Computed values

compound & space group & functional & computed direct band gap [eV] \\
\hline
CsZnNpS$_{3}$ & Cmcm & HSE & 1.74 \\